Within hybrid DFT (HSE06), Li2InGaO4 (space group I-4) (at 12 GPa) is found to have a mean atomic volume of 10.6 Å3/atom.
Zn5STe4 (space group I-4, tetragonal) was studied in SG4, where its mean atomic volume equals 25.9 Å3/atom.
MgBeSn2P4 (space group I-4, tetragonal) was studied in WC (remark: doubtful: it includes the strain energy of another functional's geometry), where its ΔE_f equals -0.26 eV/atom.
Within PET-OMat-S (machine-learned potential), LiIrSe2 (space group P-3m1, trigonal) is found to have an elastic tensor component C44 of 25.18 GPa, a ν_VRH of 0.266, a longitudinal sound velocity v_l (polycrystalline) of 3.607 km s⁻¹, a transverse acoustic velocity v_T in polycrystalline form of 2.036 km s⁻¹ and a θ_D^el of 255.3 K.